Task: estimate the LDA result for a neutral Sc vacancy (site 2 of 2) in Sc3InN4 in Pmmm (32-atom cell, from the pure elements).
Answer: E_form 9.6 eV

Q: What does MACE-MPA-0 (machine-learned potential) give for a neutral N monovacancy (VN) (6-fold site) in Zn3BN3 in No. 123 (28-atom cell, from the pure elements)?
A: The E_form is 1.0 eV.

Q: What does PET-MAD-S 1.6 (machine-learned potential) give for a neutral In monovacancy (VIn) (site 1 of 3) in In3Ga4AlP8 (indium gallium aluminum phosphide) in No. 6 (32-atom cell, from the pure elements)?
A: The E_form is 4.2 eV.

Task: estimate the PBE result for a neutral Co monovacancy (VCo) in skutterudite CoSb3 (32-atom cell, Co-rich) (remark: doubtful).
Answer: E_form 2.0 eV

Q: What does MACE-MPA-0 (machine-learned potential) give for neutral Al on the Zn site (AlZn) in ZnInAlS4 (zinc indium aluminum sulfide) in No. 160 (28-atom cell, from the pure elements)?
A: The E_form is -0.7 eV.

Q: What does PBE+D3 give for a neutral Te vacancy in Ga4TeSe2S in P3m1 (32-atom cell, from the pure elements) (remark: doubtful: it includes the strain energy of another functional's geometry)?
A: The E_form is 1.5 eV.

Q: What does LDA give for neutral In on the Ag site (InAg) in YAg4In intermetallic in No. 216 (24-atom cell, from the pure elements) (remark: doubtful)?
A: The E_form is 0.7 eV.

Task: estimate the PET-OMat-S (machine-learned potential) result for a neutral Ga vacancy (site 1 of 2) in YGa2N3 in P3m1 (24-atom cell, from the pure elements).
Answer: E_form 6.3 eV

Q: What does PBEsol give for a neutral Mg self-interstitial (Mg_i) in Cd2MgS2Se in No. 8 (under -2.4% of biaxial strain in the (11-20) plane (on the ordered crystal's own axes), 24-atom cell, from the pure elements)?
A: The E_form is 1.4 eV.

Q: What does PBEsol give for a neutral N vacancy (site 1 of 8) in GeSi5N8 in Pm (28-atom cell, from the pure elements) (remark: doubtful: it includes the strain energy of another functional's geometry)?
A: The E_form is 5.6 eV.

Task: estimate the r²SCAN result for a neutral Ti monovacancy (VTi) in HfTiSi2 (hafnium titanium silicide) in No. 31 (32-atom cell, from the pure elements) (remark: doubtful: it includes the strain energy of another functional's geometry).
Answer: E_form 3.3 eV

Q: What does PBEsol give for a neutral Mo vacancy in WMoSi4 in C2/m (36-atom cell, from the pure elements)?
A: The E_form is 3.9 eV.